Computed values

Crystal & Case & Method & Remark & Result \\
\hline
interstitial O near the interface of orthorhombic Hf0.5Zr0.5O2(100) on amorphous Al2O3 & 0.6 Å into the orthorhombic Hf0.5Zr0.5O2 from interface 1, bonded to 1 Hf + 1 O + 1 Zr at charge 0, bonded to 2 Al + 1 Hf + 1 Zr at charge -2 & TASK & one site in one model; a metastable level in HSE06; the defect moves or rebonds away from this site; the same calculation in HSE06 missed its lab check & ε(0/-1) − E$_{VBM}$ (orthorhombic Hf$_{0.5}$Zr$_{0.5}$O$_2$) 1.83 eV \\
complex of one oxygen vacancy and 2 hydrogen atoms near the interface of orthorhombic-phase Hf$_{0.5}$Zr$_{0.5}$O$_2$(100) on amorphous SiO$_2$ & depth into orthorhombic Hf$_{0.5}$Zr$_{0.5}$O$_2$ from interface 1: 3.0 Å & HSE06 & one site in one model; the passivant doesn't stay bonded at the defect; a nearby site is lower; a lower state of another sort isn't counted; its depth differs with its charge; this method missed its lab check & ε(+4/+2) − E$_{VBM}$ (orthorhombic Hf$_{0.5}$Zr$_{0.5}$O$_2$) 2.85 eV \\